Calculated properties

C4 S1 Se1 Te2 Tl8 (R3m), -1% (11-20) biaxial strain by r²SCAN => energy relative to the unstrained cell 1.098 meV/atom, mean in-plane stress, positive in tension -0.812 GPa
Ti3VO8 (P-4m2), at 2.5 GPa by PBE => density of states within about 0.4 eV of the Fermi level 0.234 states/eV per atom, spin polarisation near the Fermi level 91.10 %, largest spin moment on one atom 0.790 μB
C1 Ca1 Co1 O4 (Ccc2) by PBE+U => largest spin moment on one atom 2.600 μB
Ba1 H2 Te2 Ti1 (Pmm2), +2.25% (100) biaxial strain by HSE03 => calculated band gap 0.35 eV
MnTi2O4 (Fd-3m) by BLYP => density of states within about 0.4 eV of the Fermi level 0.555 states/eV per atom, spin polarisation near the Fermi level -38.98 %, largest spin moment on one atom 4.050 μB
Mo2S3Te (P3m1) by PBE+D3(BJ) => lowest optical phonon at the zone centre (negative if imaginary) 34.69 cm⁻¹
Ga1 N6 Sc3 Y2 (R3), same cell size and shape as Sc3In2GaN6 by PBE => static dielectric constant 13.1
Ge2 Pt3 (Cmcm), +1.2% uniaxial deformation along [010] by SevenNet-0 (machine-learned potential) => energy relative to the unstrained cell 0.766 meV/atom, uniaxial stress, positive in tension 1.211 GPa
ScAg4 (I4/m), on the lattice of ScCd4 by LDA => density of states at the Fermi level 0.468 states/eV per atom
YIn2Al2N5 (Cm), +2% uniaxial strain along [010] by PBE => energy relative to the unstrained cell 2.866 meV/atom, uniaxial stress, positive in tension 3.325 GPa
Mo1 N2 Zr1 (P-6m2) by MACE-MPA-0 (machine-learned potential) (remark: doubtful: it relaxed to a cell whose proportions differ from the given one's by over 8%) => volume 11.2 Å³/atom
Co1 Fe1 Ni2 (C2/m) by LDA => lattice constant a 8.124 Å, lattice constant b 2.426 Å, lattice constant c 4.197 Å, density 9.465 g/cm³, mean distance to the nearest neighbour 2.417 Å, β of the conventional cell 100.0 °
O8 Si1 Sn2 Ti1 (I-4m2) by SevenNet-l3i5 (machine-learned potential) => elastic constant C11 282.7 GPa, elastic constant C12 97.76 GPa, elastic constant C13 116.6 GPa, elastic constant C33 324.1 GPa, elastic constant C44 -4.62 GPa
Ge1 O2 (P63/mmc) by LDA (remark: doubtful) => hole mass (harmonic mean over directions) 1.900 m_e
K6ZnSe4 (P63mc), at 0.5 GPa by PBE => hole mass (harmonic mean over directions) 1.054 m_e
VN (P63/mmc) by GFN1-xTB (tight binding) => lowest optical phonon at the zone centre (negative if imaginary) 121.2 cm⁻¹